DFT results

| Compound | System | Method | Remark | Result |
|---|---|---|---|---|
| gas-phase reaction between Mo(N(CH3)2)4 and Si2H6 that forms MoH(N(CH3)2)3 and CH3N(CH3)SiH2SiH3 | - | ωB97X-D3(BJ) (ωB97X-V for some structures) | - | transition-state entropy at 298 K and 1 bar (relative to the separated reactants, triplet path, step 2 of 2) -176.7 J/(mol K); zero-point contribution to the transition-state enthalpy (relative to the separated reactants, triplet path, step 2 of 2) 7.9 kJ/mol |
| the gas-phase ligand exchange Rh(Me-amd)(CO)2 + AlCl3 → RhCl(CO)2 + Al(Me-amd)Cl2 | Me-amd: N,N'-dimethylacetamidinate | ωB97X-D3(BJ) | - | transition-state entropy at 298 K and 1 bar (relative to the separated reactants, singlet path, step 1 of 2) -198.8 J/(mol K); zero-point contribution to the transition-state enthalpy (relative to the separated reactants, singlet path, step 1 of 2) 6.6 kJ/mol |
| vapor-phase conversion of WO2(C2H5)Cl and Zn(C2H5)2 into WO2(C2H5)2 and Zn(C2H5)Cl by exchange of ligands | - | ωB97X-D3(BJ) | - | transition-state entropy at 298 K and 1 bar (relative to the separated reactants, singlet path) -208.8 J/(mol K); zero-point contribution to the transition-state enthalpy (relative to the separated reactants, singlet path) 6.1 kJ/mol |
| addition Nb((CH3)3CN)(N(CH3)2)3(g) + BH3(g) → NbH(BH2NC(CH3)3)(N(CH3)2)3(g) | - | ωB97X-D3(BJ) | - | transition-state entropy at 298 K and 1 bar (relative to the separated reactants, singlet path, step 2 of 2) -175.0 J/(mol K); zero-point contribution to the transition-state enthalpy (relative to the separated reactants, singlet path, step 2 of 2) 14.0 kJ/mol |
| the gas-phase ligand exchange Ti(CH3)2Cl2 + Al(CH3)3 → Ti(CH3)3Cl + Al(CH3)2Cl | - | ωB97X-D3(BJ) | - | transition-state entropy at 298 K and 1 bar (relative to the separated reactants, singlet path, step 1 of 2) -178.2 J/(mol K); zero-point contribution to the transition-state enthalpy (relative to the separated reactants, singlet path, step 1 of 2) 5.6 kJ/mol |
| the gas-phase protolysis MoO(NH2)2Cl2 + NH3 → MoO(NH2)3Cl + HCl | - | ωB97X-D3(BJ) | - | transition-state entropy at 298 K and 1 bar (relative to the separated reactants, singlet path, step 2 of 2) -146.7 J/(mol K); zero-point contribution to the transition-state enthalpy (relative to the separated reactants, singlet path, step 2 of 2) -6.6 kJ/mol |
| the gas-phase ligand exchange WOF4 + Al(C2H5)3 → WO(C2H5)F3 + Al(C2H5)2F | - | ωB97X-D3(BJ) | - | transition-state entropy at 298 K and 1 bar (relative to the separated reactants, singlet path, step 1 of 2) -183.2 J/(mol K); zero-point contribution to the transition-state enthalpy (relative to the separated reactants, singlet path, step 1 of 2) 5.3 kJ/mol |
| gas-phase protolysis Ti(N(CH3)2)3Cp + HI → Ti(N(CH3)2)2CpI + HN(CH3)2 | - | ωB97X-D3(BJ) | - | transition-state entropy at 298 K and 1 bar (relative to the separated reactants, singlet path, step 2 of 2) -186.6 J/(mol K); zero-point contribution to the transition-state enthalpy (relative to the separated reactants, singlet path, step 2 of 2) 28.2 kJ/mol |
| gas-phase ligand exchange NbH3Cp2 + AlCl3 → NbH3CpCl + AlCpCl2 | - | ωB97X-D3(BJ) | - | transition-state entropy at 298 K and 1 bar (relative to the separated reactants, singlet path, step 2 of 2) -175.8 J/(mol K); zero-point contribution to the transition-state enthalpy (relative to the separated reactants, singlet path, step 2 of 2) 2.4 kJ/mol |
| abstraction reaction RhCl3 + GeH3 → RhCl2 + GeH3Cl in the gas phase | - | ωB97X-D3(BJ) | a ground state's spin is unsure | transition-state entropy at 298 K and 1 bar (relative to the separated reactants, doublet path, step 1 of 2) -163.8 J/(mol K); zero-point contribution to the transition-state enthalpy (relative to the separated reactants, doublet path, step 1 of 2) 11.0 kJ/mol |
| vapor-phase conversion of ReF6 and BCl3 into ReClF5 and BCl2F by exchange of ligands | - | ωB97X-D3(BJ) | - | transition-state entropy at 298 K and 1 bar (relative to the separated reactants, doublet path, step 1 of 2) -167.0 J/(mol K); zero-point contribution to the transition-state enthalpy (relative to the separated reactants, doublet path, step 1 of 2) 6.0 kJ/mol |
| gas-phase ligand exchange Pt(acac)2 + Al(CH3)2Cl → Pt(acac)Cl + Al(acac)(CH3)2 | acac: acetylacetonate | ωB97X-D3(BJ) | - | transition-state entropy at 298 K and 1 bar (relative to the separated reactants, singlet path, step 2 of 2) -193.0 J/(mol K); zero-point contribution to the transition-state enthalpy (relative to the separated reactants, singlet path, step 2 of 2) 3.7 kJ/mol |
| metathesis reaction RhCl3(g) + SiH3N(CH3)2(g) → Rh(N(CH3)2)Cl2(g) + SiH3Cl(g) | - | ωB97X-D3(BJ) | a ground state's spin is unsure | transition-state entropy at 298 K and 1 bar (relative to the separated reactants, singlet path) -208.2 J/(mol K); zero-point contribution to the transition-state enthalpy (relative to the separated reactants, singlet path) 8.2 kJ/mol |
| vapor-phase conversion of MoO2Cl2 and BBr3 into MoO2BrCl and BBr2Cl by exchange of ligands | - | ωB97X-D3(BJ) | - | transition-state entropy at 298 K and 1 bar (relative to the separated reactants, singlet path, step 1 of 2) -173.0 J/(mol K); zero-point contribution to the transition-state enthalpy (relative to the separated reactants, singlet path, step 1 of 2) 0.8 kJ/mol |